Simulation summary

half-Heusler yttrium platinum antimonide, at 0.5 GPa by DFT (PBEsol) (remark: without LO-TO splitting) → highest Γ-point phonon frequency 187 cm-1